Simulation summary

With ωB97X-D3(BJ), we obtain for the transition state for conversion of MoI₄ and HCOOH into Mo(HCOO)I₃ and HI by homogeneous vapor-phase protonolysis (along the triplet reaction coordinate) a length of the forming H–I bond of 1.65 angstrom and a H–I Mayer bond order (forming bond) of 0.86.